## GeLaPtSi (space group P2₁/m), Pb_Ge defect, 1 of 8 replaced
HSE06 hybrid DFT results
mean density of states in a window of roughly ±0.4 eV centred on EF: 0.298 states/eV per atom

## Ti2Ta (space group P6/mmm), (10-11) surface, 4.5 Å film
DFT (PBEsol) results
remark: doubtful: a label or description may not fit the structure that was computed
WF: 4.44 eV

## AgCu2Ga2 (space group P4/mbm), Pt substituting for Cu, 1 in 12
vdW-DF-cx results
mean density of states in a window of roughly ±0.4 eV centred on EF: 0.221 states/eV per atom

## Fe₇Pt (space group Im3̄m), Nᵢ⁰ defect, Pt-rich limit, 32-atom supercell
GAM results
remark: doubtful: it includes the strain energy of another functional's geometry
E_form: 2.16 eV

## (100)-oriented AlY₂Zn₂ surface (space group P4/mbm), 13.8 Å thick
DFT (PBEsol) results
mean density of states in a window of roughly ±0.2 eV centred on EF: 0.944 states/eV per atom

## Au4Al (space group Cmmm)
HSE06 hybrid DFT results
computed Eg: 0.00 eV
observed: Au4Al (cubic): band gap = 0 eV (metallic, no gap)

## (001)-oriented C₃Cr₂Ta₂ surface (space group C2/m), 9.7 Å thick
HISS results
remark: doubtful: it includes the strain energy of another functional's geometry
E_surf: 0.67 J m-2

## (100)-oriented Co₂Ga₂Sr surface (space group P4/nmm), 4.2 Å thick
r2SCAN meta-GGA results
remark: doubtful: it includes the strain energy of another functional's geometry
E_surf: 0.75 J m-2